First-principles data

Al, (111) thin film, approximately 12 Å thick, with Ti on the outermost Al sites; DFT (PBE); calculated band gap Eg: 0.00 eV
Mg4 O5 Zn1(001) surface [#71], slab thickness = 22.6 Å; HSE06@PBE; calculated band gap Eg: 3.45 eV
NiAs-type SnCu [P63/mmc], (10-10) surface, 3.5 Å film; DFT (PBE); calculated band gap Eg: 0.00 eV
O7 Tl4 V2(10-10) surface [#164], slab thickness = 5.3 Å; DFT (PBE); calculated band gap Eg: 2.60 eV
MgAgAs-type YAuPb(110) surface, slab thickness = 7.1 Å; DFT (PBEsol); calculated band gap Eg: 0.00 eV
As1 In1, (110) thin film, ~13 Å thick; DFT (PBEsol); calculated band gap Eg: 0.54 eV
MnV [Pm-3m]; DFT (PBEsol); calculated band gap Eg: 0.00 eV
O2 Si1 [#141]; PW91; calculated band gap Eg: 5.57 eV; vs observed: O2 Si1 (phase not stated): band gap = 9.0 eV (indirect)
InBiPCl [R3m]; r2SCAN+D3(BJ); calculated band gap Eg: 0.00 eV
Al1 Ga1 Li2 O4(010) surface [#12], slab thickness = 5.8 Å; HSE06@PBE; calculated band gap Eg: 4.78 eV
CsKAg2O2 [Immm]; DFT (PBEsol); calculated band gap Eg: 1.53 eV
K2 S3(100) surface [#36], slab thickness = 14.3 Å; PBE0@PBE; calculated band gap Eg: 3.16 eV
Th2CeO6 [Immm], (001) surface, 5.8 Å film; hybrid DFT (HSE06); calculated band gap Eg: 3.11 eV
InBiF4 [P21]; HSE06@PBE; calculated band gap Eg: 3.93 eV
As1 Fe1 Li1, (100) thin film, ~8 Å thick; DFT (LDA); calculated band gap Eg: 0.00 eV
Na3 Sn1, (100) thin film, approximately 10 Å thick, with La on the outermost Na sites; DFT (PBEsol); calculated band gap Eg: 0.00 eV